Calculated properties

HfN<sub>3</sub>W<sub>2</sub> (P-3m1, No. 164) was studied in AM05, where its electronic density of states near the Fermi level (within about 0.2 eV) equals 0.401 states/eV per atom.
CaCdGe<sub>2</sub>Li<sub>4</sub> (R-3m, No. 166) was studied in PBE+rVV10L, where its electronic density of states near the Fermi level (within about 0.2 eV) equals 0.230 states/eV per atom.
Ge<sub>2</sub>Ni<sub>2</sub>Y (I4/mmm, No. 139) was studied in r2SCAN meta-GGA, where its electronic density of states near the Fermi level (within about 0.2 eV) equals 0.622 states/eV per atom.
Within DFT (PBE), Ni<sub>2</sub>Pt (P-3m1, No. 164) is found to have an electronic density of states near the Fermi level (within about 0.2 eV) of 1.516 states/eV per atom, an average Fermi velocity of 2.941 10⁵ m/s, a spin polarisation of the electronic states near the Fermi level of -74.97 % and a largest atomic spin magnetic moment of 0.777 μB.
Within DFT (PBEsol), CaCu5-type Ni<sub>5</sub>Th (+1.5% biaxial strain in the (0001) plane, other dimensions held) is found to have an electronic density of states near the Fermi level (within about 0.2 eV) of 1.084 states/eV per atom, a spin polarisation of the electronic states near the Fermi level of -25.61 %, a largest atomic spin magnetic moment of 0.271 μB, a ΔE vs. the undeformed cell of 7.683 meV per atom and a mean biaxial stress (tension positive) of 5.822 GPa.
CdSeTe<sub>4</sub>Zn<sub>4</sub> (R-3m, No. 166) was studied in PBEsol+SOC (remark: doubtful), where its electronic density of states near the Fermi level (within about 0.2 eV) equals 0.372 states/eV per atom.
Within DFT (PBE), Eu3GaO (Pm-3m) (+3% uniaxial strain along [111]) (remark: doubtful) is found to have an electronic density of states near the Fermi level (within about 0.2 eV) of 1.978 states/eV per atom and a spin polarisation of the electronic states near the Fermi level of 55.77 %.
Within WC, IrNi<sub>3</sub>Si<sub>2</sub> (P-3m1, No. 164) (on the lattice of CoNi3Si2) is found to have an electronic density of states near the Fermi level (within about 0.2 eV) of 0.371 states/eV per atom.